[PBEsol] Σ83 (735)[11-2] symmetric tilt grain boundary in CsCl-type IrAl (remark: not checked against measurements): excess energy of the grain boundary per unit area = 1.489 J m⁻²
[HSE06] zinc-blende SiGe (F-43m), interstitial F, an ordered alloy, charge 0, spin 1/2, about Cs symmetry, nucleus: F with 1 Si at 1.64 Å, part of the defect, 2.2 Å from the atom with the most spin (remark: this charge is never the stable one; in a test radical the isotropic part was over 25% off the all-electron value): isotropic part of the fluorine-19 hyperfine coupling = 457 MHz, anisotropic ¹⁹F hyperfine constant b (A∥ = a + 2b) = 16.1 MHz
[PBE0-D3(BJ)] gas-phase reaction Si(nPr)Cl3 + NH3 → Si(nPr)Cl2(NH2) + HCl: ΔH_rxn at 298 K = 29.9 kJ mol⁻¹, ΔrS(298 K, 1 bar) = 5 J/(mol K)
[r²SCAN+rVV10//rev-vdW-DF2] Ni(CO)4 adsorbate on the Al/Ni-terminated NiAl(110) slab with a pre-existing Ni adlayer of 22.4 atoms nm⁻², 0.94 nm² of surface per periodic cell (remark: the same calculation in rev-vdW-DF2 missed its lab check on clean surfaces; the surface itself rearranges; may include the slab's own magnetism; an adsorbed state may be short-lived; it may split as it lands; it binds differently on the clean surface): E_ads − E_ads(clean surface), positive if weaker = -2.32 eV
[RPA on r²SCAN's orbitals] an extra Na atom in amorphous Y2Si2O7, charge +1, mean over cells (remark: not checked against measurements; a learned potential made the glass; a lower path may be missing; from 1 of 2 cells): correction to the r2SCAN barrier for migrating 10 Å from the lowest-energy site = 0.02 eV
[HSE06 + Boltzmann transport with a constant mean free path] rutile TaO2 (P42/mnm), r2SCAN structure (remark: not checked against measurements; the lattice has imaginary phonons at 295 K in one or more functionals): transverse orbital magnetoresistance ratio averaged over three axes for field times mean free path of 100 T nm = 0.20 %, transverse orbital magnetoresistance ratio averaged over three axes for field times mean free path of 1000 T nm = 12 %, longitudinal orbital magnetoresistance Δρ/ρ at Bℓ = 100 T nm, averaged over three axes = 0.079 %, longitudinal orbital magnetoresistance Δρ/ρ at Bℓ = 1000 T nm, averaged over three axes = 3.4 %
[CCSD(T)//ωB97X-D3(BJ)] gaseous PH(OMe), name: hydrido(methoxo)phosphorus (remark: not checked against measurements): vertical ionization energy = 8.09 eV, adiabatic ionization energy = 7.83 eV, EA_v = 0.52 eV, adiabatic electron affinity = 0.84 eV, anion vertical electron detachment energy (VEDE) = 1.07 eV
[ωB97M-V/C-PCM//B3LYP-D4] the aqueous cleavage of the B-O bond of B(OH)F-OSi(OH)3 (a cluster model of borosilicate glass) by HF2⁻, 3 further explicit waters, etchant at 1 mol/L, associative path (remark: this method missed its lab check): maximum Gibbs energy rise from the reactants or any minimum to a later transition state at 25 °C = 53.5 kJ mol⁻¹, log10 of the per-bond transition state theory rate in s⁻¹ at 25 °C in 1 M etchant = 3.4